| formula | space group | case | theory | remark | result |
|---|---|---|---|---|---|
| Y6Ga2Al | P-62m | - | BEEF-vdW | - | DOS near EF (about ±0.2 eV) 1.455 states/eV per atom |
| SrPdIn | Pnma | - | HSE06 hybrid DFT | - | DOS near EF (about ±0.4 eV) 0.441 states/eV per atom |
| SrCuGe (11-20) | P-6m2 | thickness t = 10.4 Å | r2SCAN meta-GGA | - | surface energy 0.99 J/m² |
| FeCo5 (10-10) | P-62m | thickness t = 11.1 Å | HSE06 hybrid DFT | doubtful: it includes the strain energy of another functional's geometry | surface energy 1.19 J/m² |
| InGa5P6 | P2 | V_{P}^0 (next to 3 Ga and 1 In), 24-site supercell | r2SCAN meta-GGA | - | mean radial shift ⟨Δr⟩ of the defect's first neighbours (negative if inward) -0.119 Å; displacement d_max of the most displaced host atom 0.786 Å |
| MoVS3Se | P1 | Sb substituting for Mo (next to 4 S and 2 Se), 1 in 4 | HSE06+D3(BJ) | doubtful: it includes the strain energy of another functional's geometry | substitution energy 4.69 eV |
| Nb4Mn4Ni4AlGa3 | P-43m | - | DFT-LDA | - | DOS near EF (about ±0.4 eV) 0.848 states/eV per atom; enthalpy of mixing ΔH_mix from the F-43m end members NbMnNiAl and NbMnNiGa -0.067 meV atom⁻¹ |
| WTiO4 | - | slab cut parallel to the (110) plane, ~7 Å thick ({100} of the parent tetragonal lattice), outermost O replaced by Se | PBEsol+DMFT | - | maximum long-time d-shell magnetic moment in the paramagnetic phase 0.105 Bohr magnetons; max. instantaneous d moment 1.349 Bohr magnetons |
| InCuGa2O4 | C2/m | V_{In}^0, 32-site supercell | r2SCAN meta-GGA | - | mean radial shift ⟨Δr⟩ of the defect's first neighbours (negative if inward) -0.467 Å; displacement d_max of the most displaced host atom 1.418 Å |
| SrWO4 | C2/c | Ca_{Sr}, 1 in every 4 substituted | r2SCAN meta-GGA | - | substitution energy 0.23 eV |
| HfTi2SiO8 | P2 | Se_{O} (next to 1 Si), 1 in every 16 substituted | r2SCAN meta-GGA | - | a 4.951 Å; unit cell dimension b 5.712 Å; unit cell dimension c 4.806 Å; mean nearest-neighbor distance dNN of the dopant site 2.391 Å; change in average atomic volume 10.13 % |
| In3Al2P4Sb | R3m | - | DFT (PBEsol) | without LO-TO splitting | highest-frequency Γ mode without LO–TO splitting 433 cm^-1 |
| RuN2 (100) | Pnnm | thickness t = 6.1 Å | TM | - | DOS near EF (about ±0.2 eV) 0.832 states/eV per atom |
| Pd2AgSb | Fm-3m | (110) surface, 4.6 Å film | DFT-LDA | - | DOS near EF (about ±0.2 eV) 0.505 states/eV per atom |
| NbIr3 | Pm-3m | Cu_{Nb}, 1 in every 8 substituted | HSE06 hybrid DFT | - | DOS near EF (about ±0.4 eV) 0.375 states/eV per atom |
| MgPt7Ge2Bi2 | Fmmm | Sb substituting for Ge, 1 in 4 | HSE06 hybrid DFT | - | substitution energy -0.18 eV |